Simulation summary

Q: What does PBE0-D3(BJ) give for gaseous FeCl (remark: a ground state's spin is unsure)?
A: The Fe-Cl distance (centre to ligand) is 2.105 Å, the intrinsic atomic orbital charge on the central Fe is 0.57 e and the Bader charge on the central Fe is 0.61 e.